DFT results

With HSE, we obtain for the C$_\text{Si}$–F$_\text{C}$ pair in 4H-silicon carbide (P6$_{3}$mc) (on a hexagonal Si lattice site and a quasi-cubic C lattice site, total spin moment 1 μB in the +2 charge state and 0 μB in the +1 charge state) (remark: may be a broken-symmetry spin state) a transition level above valence band (+2/+1) of 1.78 eV and a transition level below conduction band (+2/+1) of 1.36 eV.
With r2SCAN with HSE06 band edges, we obtain for Pd$_\text{In}$ in cubic Al$_{3}$InAs$_{4}$ (P$\bar{4}$3m) (atomically ordered alloy) (remark: less sure for a partly filled d or f shell; a charge may not be stable) a transition level above valence band (+2/+1) of 0.04 eV and a transition level below conduction band (+2/+1) of 2.11 eV.
With r²SCAN, we obtain for the B$_\text{Si}$–P$_\text{Si}$ pair in quartz (silicon dioxide) (P3$_{2}$21) (net spin moment: 1 μB for charge +1, 0 μB for charge 0, metastable defect configuration for charge 0) (remark: this method missed its lab check) a transition level above valence band (+1/0) of 0.20 eV and a transition level below conduction band (+1/0) of 6.41 eV.
Calculations on the Ga$_\text{Mg}$–Ti$_\text{Mg}$ pair in rock-salt magnesia (most stable configuration of each charge state) with HSE (remark: not checked against measurements) yield a transition level above valence band (+1/-1) of 5.58 eV, a pressure coefficient of the transition level's height above the valence band (+1/-1) of 41 meV/GPa and a pressure coefficient of the transition level's depth below the conduction band (+1/-1) of 23 meV/GPa.
Calculations on Cd on Ga's site next to a vacancy of Ga in wurtzite GaN (P63mc) (net spin 2 μB at charge +2 and 1 μB at charge +1) with r²SCAN (remark: the same atoms are lower as another defect; one charge would lose its carrier to a band; this method missed its lab check) yield a transition level above valence band (+2/+1) of -0.03 eV and a transition level below conduction band (+2/+1) of 2.39 eV.
Calculations on Ta adsorbed on free-standing single-layer 2H-WS$_{2}$ with dielectric-dependent range-separated hybrid r2SCAN (remark: the same atoms are lower as another defect; such values missed their lab check) yield a transition level above valence band (+1/0) of 1.40 eV, a transition level below conduction band (+1/0) of 1.53 eV, a transition level relative to the vacuum level (+1/0) of -5.03 eV, a transition level above valence band (0/-1) of 2.44 eV, a transition level below conduction band (0/-1) of 0.49 eV and a transition level relative to the vacuum level (0/-1) of -3.99 eV.
Calculations on vanadium substituting for Ge in rutile germania (P4$_{2}$/mnm) (μ$_{tot}$(q = 0) = 1 μB, μ$_{tot}$(q = -1) = 2 μB) with r²SCAN (remark: this method missed its lab check) yield a transition level above valence band (0/-1) of 2.18 eV and a transition level below conduction band (0/-1) of 0.32 eV.
Calculations on W on Ga's site in zinc-blende GaAs (F-43m) (net spin 2 μB at charge +1 and 1 μB at charge 0) with HSE (remark: the spin is unsure) yield a transition level above valence band (+1/0) of 0.92 eV and a transition level below conduction band (+1/0) of 0.43 eV.